DFT results

Hf$_8$NbC$_6$ (C2/m, monoclinic) / HSE (remark: doubtful: it includes the strain energy of another functional's geometry) / energy of mixing from Hf3C2 and Nb3C2 in the R-3m structure: 8.372 meV/atom